Computed values

| Formula | Space group | System | Functional | Calculated smallest direct gap [eV] |
|---|---|---|---|---|
| In2Ga2SSe3 | Pm | two-dimensional (2D) nanosheet, 1 monolayer | rev-vdW-DF2 | 1.738 |